Computed values

Formula; Theory; Remark; Work of interfacial separation per unit area [J/m2]; Wad (capped at 2γ_metal) [J/m2]; Angle of contact [°]
Ru(0001) in contact with graphite-structured C(0001); r2SCAN+rVV10; this method failed its lab check; 0.90; 0.90; 136